Compound & Space group & Method & Volume per atom [Å3/atom] \\
\hline
ordered ZnSn$_{0.125}$Si$_{0.875}$Sb$_{0.5}$As$_{1.5}$ & No. 1 & r2SCANh & 23.2 \\